First-principles data

L12 ScIr3 (space group Pm-3m)
functional: r2SCAN + Boltzmann transport
remark: this method missed its lab check; the mean free path is too short for Boltzmann transport to be reliable
electron mean free path at 295 K, as ρλ over the phonon-limited resistivity: 2.95 nm
current-weighted electron mean free path at 295 K: 3.74 nm

In3Mg (space group Pm-3m)
functional: r2SCAN + Boltzmann transport
remark: this method missed its lab check
phonon-limited resistivity at 295 K: 8.05 μΩ cm
phonon-limited resistivity at 373 K: 10.3 μΩ cm
phonon-limited resistivity at 673 K: 19.3 μΩ cm

amorphous In-Zn oxide (In:Zn = 1:3), Zn atom (bonded to 5 O; 3.33 Å from the defect) at interstitial H (charge -1; as a hydroxyl; nearest metals Zn at 2.3 Å, Zn at 2.4 Å, Zn at 2.5 Å, Zn at 2.7 Å and Zn at 2.9 Å)
functional: HSE06 on r2SCAN geometries
remark: such values missed their lab check; a learned potential made the glass; it may ionize in a larger cell; metals trap two of the electrons, and in HSE06 such forms are almost never as stable as charge +1; includes a lasting rearrangement of the glass
quadrupole coupling C_Q of ⁶⁷Zn: 26.8 MHz

hydroxylated m-HfO2(001) at a bridging OH coverage of 7.6 nm⁻², Hf atom (in C6H16HfN2; bonded to 2 N, and to 3 O of the surface) of the adsorbed product of the step O-H* + O-Hf(NEtMe)3* → (O)2Hf(NEtMe)2* + HNEtMe (earlier: Hf(NEtMe)4 binds at O-H and loses NEtMe as HNEtMe), at a coverage of 0.95/nm²
functional: r2SCAN ΔSCF on r2SCAN+rVV10 geometries
remark: its lab check passed, but had no case like this; its calibration, in a metal, may not carry over; the product may have lower forms; less sure for a transition metal in a compound
core-level Hf 4f7/2 binding energy (from the vacuum level of the adsorbate-free surface, calibrated to one measured line): 20.85 eV

amorphous Ga2O3, O atom (neighbours Ga at 1.85 Å (which has 3 O), Ga at 1.91 Å (5 O), Ga at 1.95 Å (5 O); 2.91 Å from the defect) at an O vacancy (charge +1; the missing O was bonded to 3 Ga; nearest metals Ga at 1.7 Å, Ga at 2.0 Å, Ga at 2.3 Å, Ga at 3.1 Å and Ga at 3.6 Å)
functional: DFT-r2SCAN
remark: a learned potential made the glass; this form is never the stable one in HSE06
net s spin on the atom (in its PAW sphere): 0.006 electrons
net p spin on the atom (in its PAW sphere): 0.056 electrons

a 5-atom Rh cluster on bare MgO(100), unreacted with the surface
functional: r2SCAN+rVV10
remark: this method missed its lab check; the flat form isn't level
energy of the heaped or upright form less the flat-lying form: -1.67 eV

indium gallium zinc oxide (space group R3m), chromium dopant on a zinc site (Cr_Zn), ordered approximant, 1e20 defects/cc, each with charge +2 and 2 unpaired e⁻, excl. free-carrier scattering, directional avg.
functional: HSE06 (partly with r2SCAN force constants) + T-matrix and Boltzmann transport
remark: the same calculation in r2SCAN missed its lab check on dopants that give free carriers; leaves out scattering by the defect's spin or reorientation; the real, disordered material conducts heat much less well
lattice thermal conductivity at 300 K (with only the defect's mass change): 25.2 W/(m K)

the aqueous cleavage of the Si-Ge bond of SiH2(OH)-GeH3 (a cluster model of SiGe) by F⁻, 3 further explicit waters, etchant at 1 mol/L, associative path
functional: ωB97M-V/C-PCM//B3LYP-D4
remark: this method missed its lab check; rough, as its top isn't a saddle; ωB97M-V's barriers for Ge and SiGe are far above those from measured etch rates
Gibbs energy barrier at 25 °C (largest rise from the reactants or any minimum reached first): 46.0 kJ/mol
log10 of the Eyring rate per bond in s⁻¹ (25 °C, 1 mol/L of etchant): 4.7

Ba-alloyed SrTiO3 perovskite with 1 Ba on the Sr sublattice per 4 formula units, (001) film at -2% biaxial strain, space group Cmm2, pseudocubic axes a ≤ b
functional: DFT (LDA)
remark: not checked against measurements; for one orientation of the dopants; omits the quantum motion that keeps real SrTiO3 non-polar; includes local shifts around the defects
mean polar displacement of Ti along a: 0.000 Å
mean polar displacement of Ti along b: 0.000 Å
mean polar displacement of Ti along c: 0.115 Å

an adlayer of NH3 on Rh(111), 1.01 nm² cell
functional: optB88-vdW//rev-vdW-DF2
mean adsorption energy per adsorbate (negative if bound) (1.0 per nm²): -1.13 eV
mean adsorption energy per adsorbate (negative if bound) (2.0 per nm²): -1.04 eV
mean adsorption energy per adsorbate (negative if bound) (3.0 per nm²): -0.97 eV
mean adsorption energy per adsorbate (negative if bound) (4.0 per nm²): -0.91 eV
mean adsorption energy per adsorbate (negative if bound) (5.0 per nm²): -0.78 eV
mean adsorption energy per adsorbate (negative if bound) (6.0 per nm²): -0.70 eV

complexation equilibrium [Cu(H2O)6]²⁺ + C6H5O⁻ ⇌ [Cu(C6H5O)(H2O)5]⁺ + H2O in water, ligand, in any protonation state: phenolate
functional: PBE0-D3(BJ)/SMD//B3LYP-D4 with no outer waters
remark: the same calculation in ωB97M-V/SMD missed its lab check; the method's mean absolute error on like measurements is 8.8 log units
log10 of the binding constant at 25 °C: 12.2

amorphous indium gallium zinc oxide with an atomic ratio of In:Ga:Zn = 5:1:6, Ga atom (bonded to 5 O; to 4 O without the defect; 3.81 Å from the defect) at an O vacancy holding two H (charge 0; as two H on metals; the missing O was bonded to 2 In and 1 Ga; nearest metals Ga at 1.8 Å, In at 2.1 Å, Zn at 3.0 Å, In at 3.2 Å and Zn at 3.4 Å)
functional: HSE06 on r2SCAN geometries
remark: such values missed their lab check; a learned potential made the glass; includes a lasting rearrangement of the glass; the sign means little, as η is near 1
quadrupole coupling C_Q of ⁷¹Ga: -7.1 MHz

bare Ir(111), ordered monolayer of the phosphonic acid C12H27O3P (R-PO(OH)2 → RPO3H* + ½ H2, R = dodecyl), 5.24 molecules per nm², 1 per cell
functional: rev-vdW-DF2
remark: not checked against measurements
work function of the uncoated surface: 5.79 eV

free-standing α-PbO2-type (Pbcn) GeO2(001) slab with 6 cation layers, orientation given in the axes of a 4.3 × 5.3 × 4.8 Å cell, both faces clean
functional: r2SCAN+rVV10
remark: not checked against measurements
mean cation Bader charge in cation layer 1 (counted from the surface, mean of both faces): 2.44 e
mean cation Bader charge in cation layer 2 (counted from the surface, mean of both faces): 2.58 e
mean cation Bader charge in cation layer 3 (counted from the surface, mean of both faces): 2.59 e

NiSi(010) (bare, space group Pnma, shortest axis b), (dimethylamino)trimethylsilane adsorbed, cell footprint 1.13 nm², gas pressure set to 10 Pa
functional: transition-state theory on optB88-vdW//r2SCAN+rVV10
remark: not checked against measurements; the slab has a lower form
log10 of the equilibrium fractional coverage by the intact molecule, ignoring reactions (250 °C): -2.9

O vacancy in the vicinity of the a-InGaZnO4/a-SiO2 interface, 6.4 Å into the amorphous InGaZnO4 from interface 1, total charge +1, reaction: H in the O vacancy → the vacancy + H on a nearby anion
functional: HSE06 + transition-state theory with a kT/h prefactor
remark: one path at one site in one model; not checked against measurements
log10 of the zero-point-corrected forward rate per second (at 125 °C): -0.7
log10 of the zero-point-corrected forward rate per second (at 400 °C): 5.1
log10 of the zero-point-corrected reverse rate per second (at 125 °C): 1.9
log10 of the zero-point-corrected reverse rate per second (at 400 °C): 6.7

Zn5Sr (space group P6/mmm), r2SCAN lattice parameters and atomic positions
functional: DFT-r2SCAN
mean Fermi velocity: 9.18 ×10⁵ m/s

amorphous oxide of Ga and Zn in the atomic ratio 5:1, Ga atom (neighbours O at 1.82, 1.85 and 1.86 Å; H at 1.60 Å; nearest metal Zn at 3.10 Å; 1.6 Å from the defect) at an O vacancy holding one H (charge +1; as H on metal; the missing O was bonded to 2 Ga and 2 Zn; nearest metals Ga at 1.9 Å, Zn at 2.0 Å, Zn at 2.3 Å, Ga at 2.4 Å and Ga at 3.2 Å)
functional: HSE06 on r2SCAN geometries
remark: such values missed their lab check; a learned potential made the glass
quadrupole coupling C_Q of ⁷¹Ga: -17.9 MHz
field-gradient asymmetry η: 0.68

GeSi3 (space group P-4m2), B on Si's site, an ordered alloy, on the 1c site with 4 Si neighbours at a mean 2.36 Å
functional: DFT-r2SCAN
remark: may be far off, from a poor partition
Bader charge of the B atom (defect charge -1): -1.39 e

the gas-phase ligand exchange MoF5 + AlCl3 → MoClF4 + AlCl2F
functional: ωB97X-D3(BJ)
Mo-F distance (reacting bond in the first reactant): 1.81 Å
Mo-F Mayer bond order (reacting bond in the first reactant): 0.96
Hirshfeld charge on the Mo in the first reactant: 1.08 e
Al-Cl distance (reacting bond in the second reactant): 2.07 Å
Al-Cl Mayer bond order (reacting bond in the second reactant): 1.27
Hirshfeld charge on the Al in the second reactant: 0.54 e

isolated Zn atom on unsupported graphene with a divacancy whose rim has 4 C sites occupied by N
functional: r2SCAN+rVV10
remark: this method missed its lab check
binding energy (at its deepest site, against the free atom, positive if bound): 4.18 eV
energy relative to bulk Zn (at its deepest site): -2.50 eV
energy relative to an adatom on the pristine sheet (at its deepest site): -4.04 eV

Nb(110) with its terrace covered by 7.3 F per nm², etch step *NbO + *F → NbOF(g) (the Nb is an adatom, and takes F from the terrace), 1.23 nm^2 surface supercell
functional: RPBE//r2SCAN+rVV10
remark: not checked against measurements; the open-shell product is less sure
desorption energy of the gaseous product: 3.36 eV
desorption energy of the gaseous product (from its lowest adsorbed form found): 3.66 eV

α-cristobalite SiO2(101) with 4.9 single silanols per nm², C atom (bonded to 3 H and C) of intact adsorbed AlH3(NEtMe2), coverage 0.61 per nm²
functional: r2SCAN+rVV10
bond length C-H: 1.09 Å
bond length C-C: 1.51 Å
height above the adsorbate-free surface's top heavy atom: 1.5 Å

gas-phase reaction Co(acac)(C2H4)2 → Co(acac)(C2H4) + C2H4, acac: acetylacetonato
functional: a collision-limit estimate on ωB97M(2)//PBE0-D3(BJ)
remark: not checked against measurements; a ground state's spin is unsure
log10 of an upper bound on the high-pressure rate constant in s⁻¹ (200 °C): 10.8
log10 of an upper bound on the high-pressure rate constant in s⁻¹ (300 °C): 12.1
log10 of an upper bound on the high-pressure rate constant in s⁻¹ (400 °C): 13.0